Simulation summary

Q: What does PET-MAD-S 1.6 (machine-learned potential) give for HgCd2S2Te (space group P3m1)?
A: The bulk modulus is 49 GPa.

Q: What does DFT-PBEsol give for SrCaMgP2 (space group Cmc21)?
A: The bulk modulus is 48 GPa.

Q: What does DFT-PBEsol give for Zr4Ta4SiGe3 (space group I4mm)?
A: The bulk modulus is 165 GPa.

Task: estimate the SevenNet-l3i5 (machine-learned potential) result for Ni3In2Sn (space group R32).
Answer: bulk modulus 106 GPa

Task: estimate the PBEsol+D3(BJ) result for Ba2MgO3 (space group P-3m1) (remark: doubtful: the cell is unstable against strain in DFT).
Answer: bulk modulus 95 GPa

Q: What does PET-OMat-S (machine-learned potential) give for BAl3P3Sb (space group Amm2)?
A: The bulk modulus is 82 GPa.

Q: What does DFT-PBEsol give for AuSnBi (space group P3m1)?
A: The bulk modulus is 55 GPa.

Q: What does MACE-MPA-0 (machine-learned potential) give for VCuPd2 (space group I-4m2)?
A: The bulk modulus is 166 GPa.

Task: estimate the PET-OMat-S (machine-learned potential) result for Al6PAs3Sb2 (space group P3m1).
Answer: bulk modulus 60 GPa

Q: What does DFT-PBEsol give for Ti2HfC (space group P63/mmc)?
A: The bulk modulus is 139 GPa.

Q: What does rVV10 give for Y4Se3SCl4 (space group Fmm2)?
A: The bulk modulus is 31 GPa.

Q: What does MACE-MPA-0 (machine-learned potential) give for Sr2IrPtCN (space group F222)?
A: The bulk modulus is 88 GPa.

Q: What does DFT-HSE06 give for CaIrCuSi2 (space group I-4m2)?
A: The bulk modulus is 123 GPa.

Q: What does PET-OMat-S (machine-learned potential) give for InAl2 (space group I4/mmm)?
A: The bulk modulus is 51 GPa.

Q: What does MACE-MPA-0 (machine-learned potential) give for Sr4AuGa (space group P4/mmm)?
A: The bulk modulus is 22 GPa.

Q: What does DFT-PBEsol give for Ni2PdSn (space group P4/mmm)?
A: The bulk modulus is 185 GPa.